Computed values

SrCdVO4 (space group I4mm, tetragonal) by GGA-PBE => mass per unit volume 5.871 g/cc, mean NN distance 2.054 Å, unit-cell parameter a 3.771 Å, unit-cell parameter c 12.53 Å, average first-shell bond length around the Cd site 2.229 Å